At the ωB97M-V//ωB97X-D3(BJ) level, gaseous IrCp(CO)(PH3) (name: carbonyl(cyclopentadienyl)(phosphine)iridium) (remark: the ion is at best metastable) shows an Ir 5d weight in the excess-electron MO of the relaxed anion of 32 %, a C 2p weight in the excess-electron MO of the relaxed anion of 26 %, a P 3p weight in the excess-electron MO of the relaxed anion of 10 %, an Ir 6s weight in the excess-electron MO of the relaxed anion of 8 %, a P 3s weight in the excess-electron MO of the relaxed anion of 7 % and a fraction of the excess-electron orbital not spanned by the occupied free-atom shells at the anion equilibrium geometry of 7 %.